TaTeBr3 [P2/c] | HSE | calculated electronic band gap 1.67 eV
Zr2Ir2BiSb [P3m1] | r2SCAN+D4 | formation enthalpy -0.94 eV atom⁻¹